First-principles data

hydroxylated α-Al2O3(0001), with 15.3 bridging OH per nm², Cl atom (bonded to Al; accepting 2 H bonds from O) of intact adsorbed AlCl, coverage 0.73 per nm²; r2SCAN on r2SCAN+rVV10 geometries (remark: partly dissociated, with a bond stretched by over 18%); Bader charge of Cl (ground state): -0.84 e; Bader charge of Cl (with the core hole, counting its charge): -0.04 e; adsorbate's gain of Bader electrons with the core hole (which overstates the charge transfer): 0.17
pristine Ru(0001), Cl atom (in Cl3Ti; bonded to Ti, and to Ru of the surface; one of 2 alike) of the adsorbed product of the step TiCl4 → TiCl3* + Cl*, at a coverage of 0.99/nm²; r2SCAN on r2SCAN+rVV10 geometries (remark: the product may have lower forms); Bader charge of Cl (ground state): -0.61 e; Bader charge of Cl (with the core hole, counting its charge): -0.04 e; adsorbate's gain of Bader electrons with the core hole (which overstates the charge transfer): 0.62; range of the initial-state Cl 2p3/2 shifts over the like atoms (highest less lowest): 0.07 eV
HfO2(-111) (monoclinic, hydroxylated, 2.3 terminal OH nm⁻² + 2.3 bridging OH nm⁻²), Cl atom (in Cl3Zr; bonded to Zr) of the adsorbed product of the step O-H* + ZrCl4 → O-ZrCl3* + HCl, at a coverage of 0.76/nm²; r2SCAN on r2SCAN+rVV10 geometries (remark: the product may have lower forms); Bader charge of Cl (ground state): -0.64 e; Bader charge of Cl (with the core hole, counting its charge): 0.09 e; adsorbate's gain of Bader electrons with the core hole (which overstates the charge transfer): 0.24
Mo(110)-(2×1)-O (θ = 1/2, 3-fold hollow sites), Cl atom (bonded to 3 Mo of the surface) of reacted Si(nPr)Cl3 (split into C3H7Cl2Si (on O) and Cl (on Mo)), at a coverage of 0.89/nm²; r2SCAN on r2SCAN+rVV10 geometries (remark: other products may be lower); Bader charge of Cl (ground state): -0.57 e; Bader charge of Cl (with the core hole, counting its charge): -0.05 e; adsorbate's gain of Bader electrons with the core hole (which overstates the charge transfer): 0.50
pristine p(2×2)-reconstructed Ge(100) with buckled dimers, Cl atom (bonded to Ge of the surface) of reacted BCl3 (split into BCl2 (on Ge) and Cl (on Ge)), at a coverage of 0.78/nm²; r2SCAN on r2SCAN+rVV10 geometries (remark: other products may be lower); Bader charge of Cl (ground state): -0.57 e; Bader charge of Cl (with the core hole, counting its charge): 0.07 e; adsorbate's gain of Bader electrons with the core hole (which overstates the charge transfer): 0.31
CoSi2(111) (bare, Si-Co-Si termination), Cl atom (in Cl5Si2; bonded to Si; one of 5 alike) of reacted Si2Cl6 (split into Cl5Si2 (on Co) and Cl (on Co and Si)), at a coverage of 0.91/nm²; r2SCAN on r2SCAN+rVV10 geometries (remark: other products may be lower); Bader charge of Cl (ground state): -0.72 e; range of the initial-state Cl 2p3/2 shifts over the like atoms (highest less lowest): 0.29 eV
pristine W(110), Cl atom (in Cl3W; bonded to W, and to 2 W of the surface) of reacted WCl5 (split into Cl3W (on W) and 2 × Cl (on W)), at a coverage of 0.88/nm²; r2SCAN on r2SCAN+rVV10 geometries (remark: other products may be lower); Bader charge of Cl (ground state): -0.61 e; Bader charge of Cl (with the core hole, counting its charge): -0.11 e; adsorbate's gain of Bader electrons with the core hole (which overstates the charge transfer): 0.66
pristine Ir(111), Cl atom (bonded to 3 Ir of the surface) of the adsorbed product of the step AlCl3 → AlCl2* + Cl*, at a coverage of 0.98/nm²; r2SCAN on r2SCAN+rVV10 geometries (remark: the product may have lower forms); Bader charge of Cl (ground state): -0.34 e; Bader charge of Cl (with the core hole, counting its charge): 0.02 e; adsorbate's gain of Bader electrons with the core hole (which overstates the charge transfer): 0.67
AlN(0001) with NH3 adsorbed on a quarter of the first-layer Al atoms and NH2 on all the others, Cl atom (bonded to Mo; one of 2 alike) of intact adsorbed MoO2Cl2, at a coverage of 1.00/nm²; r2SCAN on r2SCAN+rVV10 geometries (remark: the slab has an unscreened polarization field; less sure, as electrons probably drifted into a level that the hole pulls down); Bader charge of Cl (with the core hole, counting its charge): 0.12 e; adsorbate's gain of Bader electrons with the core hole (which overstates the charge transfer): 0.32
surface-hydroxylated bixbyite-structured Y2O3(111) bearing 3.1 bridge-bonded OH per nm², Cl atom (in Cl3Hf; bonded to Hf, and to Y of the surface; accepting an H bond from O) of the adsorbed product of the step O-H* + HfCl4 → O-HfCl3* + HCl, at a coverage of 0.52/nm²; r2SCAN on r2SCAN+rVV10 geometries (remark: the product may have lower forms); Bader charge of Cl (ground state): -0.77 e; Bader charge of Cl (with the core hole, counting its charge): 0.01 e; adsorbate's gain of Bader electrons with the core hole (which overstates the charge transfer): 0.23
pristine TiN(100), Cl atom (bonded to Ti of the surface) of the adsorbed product of the step MoO2Cl2 → MoO2Cl* + Cl*, at a coverage of 0.86/nm²; r2SCAN on r2SCAN+rVV10 geometries (remark: the product may have lower forms); Bader charge of Cl (ground state): -0.67 e; Bader charge of Cl (with the core hole, counting its charge): 0.00 e; adsorbate's gain of Bader electrons with the core hole (which overstates the charge transfer): 0.45
amorphous SiO2 with 4.1 OH groups/nm², Cl atom (in a molecule with no bond to the surface; bonded to Hf) of intact adsorbed HfCp2Cl2, at a coverage of 0.69/nm²; r2SCAN on r2SCAN+rVV10 geometries (remark: one small patch, and a learned potential made the glass; the surface is metastable, as it has a lower form); Bader charge of Cl (ground state): -0.65 e; Bader charge of Cl (with the core hole, counting its charge): 0.06 e; adsorbate's gain of Bader electrons with the core hole (which overstates the charge transfer): 0.04
pristine (0001) facet of β-phase Si3N4, Cl atom (bonded to Si of the surface) of reacted SiMe3Cl (split into C3H8Si (on N and Si), H (on N) and Cl (on Si)), at a coverage of 0.67/nm²; r2SCAN on r2SCAN+rVV10 geometries (remark: the surface is metastable, as it has a lower form; other products may be lower); Bader charge of Cl (ground state): -0.75 e; Bader charge of Cl (with the core hole, counting its charge): 0.01 e; adsorbate's gain of Bader electrons with the core hole (which overstates the charge transfer): 0.21
pristine p(2×2)-reconstructed Si(100) with buckled dimers, Cl atom (in Cl2OW; bonded to W; one of 2 alike) of reacted WOCl4 (split into Cl2OW (on Si) and 2 × Cl (on Si)), at a coverage of 0.85/nm²; r2SCAN on r2SCAN+rVV10 geometries (remark: other products may be lower; less sure, as electrons probably drifted into a level that the hole pulls down); Bader charge of Cl (with the core hole, counting its charge): 0.10 e; adsorbate's gain of Bader electrons with the core hole (which overstates the charge transfer): 0.54
tungstenite (tungsten disulfide) [P6_3/mmc], Cl_S-H_i associate, 2H polytype, at the measured lattice, charge 0, atom: Cl with 2 W at 2.54 Å and 6 S at 2.81 to 3.24 Å, part of the defect; r²SCAN; Bader charge of Cl (ground state): -0.51 e
pristine Cu(111), Cl atom (in ClMoO2; bonded to Mo) of the adsorbed product of the step MoO2Cl2 → MoO2Cl* + Cl*, at a coverage of 1.14/nm²; r2SCAN on r2SCAN+rVV10 geometries (remark: the product may have lower forms); Bader charge of Cl (ground state): -0.52 e; Bader charge of Cl (with the core hole, counting its charge): 0.03 e; adsorbate's gain of Bader electrons with the core hole (which overstates the charge transfer): 0.81
bare Rh(111), Cl atom (in Cl4Nb; bonded to Nb) of reacted NbCl5 (split into Cl4Nb (on Rh) and Cl (on Rh)), coverage 1.01 per nm²; r2SCAN on r2SCAN+rVV10 geometries (remark: other products may be lower); Bader charge of Cl (ground state): -0.54 e; Bader charge of Cl (with the core hole, counting its charge): 0.03 e; adsorbate's gain of Bader electrons with the core hole (which overstates the charge transfer): 0.82
pristine RuAl(110), Cl atom (bonded to Al and 2 Ru of the surface; one of 2 alike) of reacted NbCl5 (split into Cl3Nb (on Al and Ru) and 2 × Cl (on Al and Ru)), at a coverage of 1.00/nm²; r2SCAN on r2SCAN+rVV10 geometries (remark: other products may be lower); Bader charge of Cl (ground state): -0.61 e; Bader charge of Cl (with the core hole, counting its charge): -0.10 e; adsorbate's gain of Bader electrons with the core hole (which overstates the charge transfer): 0.58
one chlorine atom introduced into the amorphous Ta2N structure, in one cell, at the highest saddle of the easiest endless path, with nearby atoms Ta 2.33, Ta 2.45, Ta 2.54, N 2.55, N 2.59, Ta 2.77, Ta 2.79 Å away; r²SCAN (remark: a learned potential made the glass); Bader charge of Cl: -0.89 e; rough partial volume of Cl: 12.4 Å³; largest displacement of a host atom (one of Ta): 1.27 Å
clean anatase TiO2(101), Cl atom (in ClMoO2; bonded to Mo, and to Ti of the surface) of the adsorbed product of the step MoO2Cl2 → MoO2Cl* + Cl*, at a coverage of 0.86/nm²; r2SCAN on r2SCAN+rVV10 geometries (remark: the product may have lower forms); Bader charge of Cl (ground state): -0.50 e; Bader charge of Cl (with the core hole, counting its charge): 0.11 e; adsorbate's gain of Bader electrons with the core hole (which overstates the charge transfer): 0.25
bare h-La2O3(0001), Cl atom (in Cl3Hf; bonded to Hf) of the adsorbed product of the step HfCl4 → HfCl3* + Cl*, at a coverage of 0.83/nm²; r2SCAN on r2SCAN+rVV10 geometries (remark: the product may have lower forms; a little less sure, as it converged slowly); Bader charge of Cl (with the core hole, counting its charge): 0.09 e; adsorbate's gain of Bader electrons with the core hole (which overstates the charge transfer): 0.26
nickel monosilicide (NiSi) [Pnma], interstitial Cl (Cl_i) diffusion, at rest Cl takes a site of Si and pushes that atom out, at the highest saddle for diffusion within the (001) plane, Cl next to 6 Ni and 2 Si, host Si displaced off the lattice sites; r²SCAN; Bader charge of Cl: -0.57 e; Bader volume of Cl: 14.9 Å³
bare Al(111), Cl atom (bonded to Ti; one of 2 alike) of intact adsorbed TiCl4, coverage 0.91 per nm²; r2SCAN on r2SCAN+rVV10 geometries; Bader charge of Cl (ground state): -0.64 e; Bader charge of Cl (with the core hole, counting its charge): -0.03 e; adsorbate's gain of Bader electrons with the core hole (which overstates the charge transfer): 0.64
pristine Co(0001), Cl atom (bonded to 3 Co of the surface) of the adsorbed product of the step MoOCl4 → MoOCl3* + Cl*, at a coverage of 1.19/nm²; r2SCAN on r2SCAN+rVV10 geometries (remark: the product may have lower forms); Bader charge of Cl (ground state): -0.53 e; Bader charge of Cl (with the core hole, counting its charge): -0.03 e; adsorbate's gain of Bader electrons with the core hole (which overstates the charge transfer): 0.61